Calculated properties

1. surface decomposition of CH2CHCHC* to CHCHCHC* + H* on the Al termination of Al3Ti(110): RPBE//rev-vdW-DF2 (remark: not checked against measurements) reaction energy for separately adsorbed reactants and products 0.11 eV
2. Hf interstitial near the m-HfO2(001)/a-SiO2 interface, 1.1 Å into the amorphous SiO2 from interface 2, bonded to 5 O at charge +4, bonded to 6 O at charge -2: DFT-HSE06 (remark: one site in one model; a metastable level; includes a wider rearrangement of the stack; the defect moves or rebonds away from this site; this method missed its lab check; includes rebonding) optical level for charge +1 to 0, above the valence-band maximum of monoclinic HfO2 5.26 eV, relaxation energy after the vertical transition from charge +1 to 0 1.62 eV, optical level for charge 0 to +1, above the valence-band maximum of monoclinic HfO2 1.56 eV, relaxation energy after the vertical transition from charge 0 to +1 2.08 eV, configuration coordinate displacement ΔQ for the +1/0 transition 7.3 amu^½ Å
3. amorphous InGaZnO4 of low density (5.53 g/cm³), O atom (bonded to 2 In and 1 Ga; 3.23 Å from the defect) at an O vacancy holding one H (charge +1; as H on metal; the missing O was bonded to 1 In, 1 Ga and 1 Zn; nearest metals Ga at 1.7 Å, Zn at 2.0 Å, In at 2.3 Å, Ga at 2.8 Å and Ga at 3.3 Å): DFT-r2SCAN (remark: not checked against measurements; a learned potential made the glass; includes a lasting rearrangement of the glass; without the cell's charged background, about 0.2 eV higher per unit of positive charge; with the core hole its sign may differ) O 1s XPS binding energy shift (initial-state approximation) referenced to the mean of all O sites in the defect-free film 0.50 eV, O 1s binding energy shift without final-state effects, relative to the same atom in the absence of the defect 0.32 eV
4. 4H-SiC, C_Si-C_i associate, 4H polytype, charge +2, Cs symmetry: RPBE at r2SCAN's lattice shortest C–C bond length at the defect 1.409 Å
5. zinc-blende InP (space group F-43m), Ga on P's site, net spin 0 μB at charge +4 and 1 μB at charge +3, in a metastable form at charge +3: DFT-r2SCAN (remark: it has rearranged away from the named sites; one charge is never the lowest (negative U); such values missed their lab check) relaxation energy in charge state +4, from the equilibrium geometry of charge state +3 0.31 eV, Huang–Rhys factor S for relaxation in charge state +4 from the geometry of charge state +3 31, 1D effective phonon energy ħΩ, charge +4, +4/+3 CCD 9 meV, relaxation energy in charge state +3, from the equilibrium geometry of charge state +4 0.19 eV, Huang–Rhys factor S for relaxation in charge state +3 from the geometry of charge state +4 19, 1D effective phonon energy ħΩ, charge +3, +4/+3 CCD 9 meV
6. Ru(0001) under 3% of biaxial tension: DFT-PBEsol workfunction 5.0 eV
7. hydrogenated amorphous silicon nitride (SiN:H) with 20% H (modelled as Si44N62H26), reaction Si-H + CH3OH → Si-OCH3 + H2 of one molecule with one Si-H bond, at one 1.47 Å bond picked for a low transition state, with the attacked Si bonded to 1 H and 3 N, and the leaving H to 1 Si: rev-vdW-DF2 on r2SCAN+rVV10 geometries (remark: barely checked against measurements; the glass is a bond-switching model; probably about 0.2 eV too low, to judge by coupled cluster on molecules) transition-state energy relative to the gas-phase molecule and pristine glass 0.99 eV, transition-state energy above the molecule's lowest state beside the bond 1.92 eV
8. Ce-alloyed polar Pca2₁ Hf0.5Zr0.5O2 with Ce on 6.25% of cation sites, (001) film at 0% biaxial strain, one quasi-random Hf15Zr15Ce2O64 cell, uniform polarization reversal with oxygen crossing the cation planes, through Pbcm: r2SCAN+rVV10 transition-state volume per cation 33.18 Å^3, calculated band gap Eg (at the transition state) 2.4 eV
9. auricupride (Cu3Au), (111) top surface, current along [10-1], single crystal with fully diffuse surfaces: r2SCAN + a Boltzmann size-effect model (remark: not checked against measurements; its bulk resistivity comes from a calculation that missed its lab check) resistivity at 295 K for a film thickness of 5 nm 12.5 μΩ·cm, resistivity at 295 K for a film thickness of 10 nm 7.86 μΩ·cm, resistivity at 295 K for a film thickness of 20 nm 5.50 μΩ·cm
10. self-trapped-hole peroxide center with net charge +2 in amorphous In-Ga mixed oxide ([In]:[Ga] = 1:5), on atoms within a few Å of an O site at the top of the valence band, originally bonded to Ga at 1.77 Å, Ga at 1.81 Å: DFT-r2SCAN (remark: a learned potential made the glass; not checked against measurements, and a related check on crystals missed; a single hole may be bound too weakly; one site in one model; the holes would rather be in the valence band) effective U parameter (correlation energy) 0.07 eV
11. SiO2(101) (α-cristobalite, single SiOH: 4.9 nm⁻²), Ga atom (bonded to 3 N, and to O of the surface) of intact adsorbed Ga(NMe2)3, coverage 0.61 per nm²: r2SCAN ΔSCF on r2SCAN+rVV10 geometries (remark: not checked against measurements; at best metastable, as a reacted form is lower) core-level Ga 2p3/2 binding-energy shift (relative to Ga bonded to 3 N in gaseous Ga(NMe2)3) 0.57 eV, initial-state part of the Ga 2p3/2 shift (relative to Ga bonded to 3 N in gaseous Ga(NMe2)3) 1.03 eV, final-state (screening) part of the Ga 2p3/2 shift (relative to Ga bonded to 3 N in gaseous Ga(NMe2)3) -0.46 eV
12. gaseous GeH2(CO)⁻, doublet, anion of: carbonyldihydridogermanium: ωB97X-D3(BJ) germanium–hydrogen distance (centre to ligand) 1.594 Å, R_Ge–C 2.105 Å, angle between the Ge–C and Ge–H bonds 94 deg, angle subtended at Ge by two H atoms 95 deg
13. aqueous [Mn(NH3)5(H2O)]²⁺, octahedral, sextet: ωB97M-V/SMD//B3LYP-D4 with no outer waters partial charge on Mn from IAO population analysis 1.41 e, mean charge on an ammine (NH3) ligand from intrinsic atomic orbital analysis 0.10 e, IAO charge on the water ligand 0.06 e, IAO charge on the most positive H 0.425 e, atomic spin population of manganese 4.80
14. single Pt atom on free-standing monolayer 1H-MoSe2 with one Se of the top layer substituted by O: rev-vdW-DF2 on r2SCAN+rVV10 geometries (remark: not checked against measurements) permeation barrier through the sheet from the upper side, relative to the adsorption site where the atom lands 2.07 eV, out-of-plane diffusion barrier across the sheet from the bottom side, from the landing site 2.34 eV
15. IrAl (space group Pm-3m, No. 221), slip by 1/2[1-11] on (110): LDA on r2SCAN geometries (remark: not checked against measurements; the energy rises all the way to the end) unstable stacking fault energy γ_usf with relaxation only normal to the slip plane 1401 mJ/m²
16. a-HfO2 with a surface OH coverage of 6.7 per nm², reaction Hf(NMe2)4 → HfC8H24N4(H)* (in which the surface's O-H bond parts, with what it took from the surface in brackets; Hf(NMe2)4 = tetrakis(dimethylamido)hafnium) at a full inhibitor layer of butylphosphonic acid (bound by BuPO3H2 + OH* → PC4H10O3* + H2O; 3.3 per nm²), less one molecule per cell,, 1.19 nm² cell, gas at 10 Pa: transition-state theory on ωB97M-V//r2SCAN+rVV10 (remark: not checked against measurements; from a constrained structure, not a true saddle; one patch of a glass that a learned potential made; with estimated vibrations) log10 of the forward rate constant from the adsorbed state (s⁻¹) at 250 °C 9.6